Task: estimate the LDA+SOC result for SnGeSb2Te5 in R3m (remark: doubtful: it includes the strain energy of another functional's geometry).
Answer: formation energy per atom -0.1 eV atom⁻¹

Q: What does BLYP give for KCoSe2 in #160?
A: The formation energy per atom is -0.6 eV atom⁻¹.

Task: estimate the DFT-r2SCAN result for HfSn3O8 in #3.
Answer: formation energy per atom -2.3 eV atom⁻¹

Task: estimate the DFT-PBEsol result for YInW2O8 in #164.
Answer: formation energy per atom -2.3 eV atom⁻¹

Q: What does PET-OMAD-S (machine-learned potential) give for Ca2GeSe3 in #164?
A: The formation energy per atom is -1.4 eV atom⁻¹.

Q: What does DFT-r2SCAN give for Ga5BAs6 in #25?
A: The formation energy per atom is -0.3 eV atom⁻¹.

Task: estimate the DFT-PBEsol result for CaPbMo2O8 in #82.
Answer: formation energy per atom -2.2 eV atom⁻¹

Task: estimate the vdW-DF-C09 result for HfAuAg in I4mm.
Answer: formation energy per atom -0.3 eV atom⁻¹

Q: What does DFT-r2SCAN give for MnFe2Pb3 in Cmmm?
A: The formation energy per atom is 0.2 eV atom⁻¹.

Q: What does PET-OMAD-S (machine-learned potential) give for Sr2Cu2Zn in Immm?
A: The formation energy per atom is -0.1 eV atom⁻¹.

Q: What does SOGGA give for NiAl2 in #225?
A: The formation energy per atom is -0.4 eV atom⁻¹.

Q: What does DFT-HSE06 give for BaPtAl2 in #160 (remark: doubtful: it includes the strain energy of another functional's geometry)?
A: The formation energy per atom is -0.8 eV atom⁻¹.

Q: What does DFT-r2SCAN give for CaZr2Pt3 in #123?
A: The formation energy per atom is -1.1 eV atom⁻¹.

Q: What does DFT (LDA) give for Ba2SnO4 in #55 (remark: doubtful: it includes the strain energy of another functional's geometry)?
A: The formation energy per atom is -2.6 eV atom⁻¹.

Q: What does DFT-r2SCAN give for Pb2Ge7Si in #8?
A: The formation energy per atom is 0.1 eV atom⁻¹.

Task: estimate the optB88-vdW result for Ba2CuAl2 in #166.
Answer: formation energy per atom -0.3 eV atom⁻¹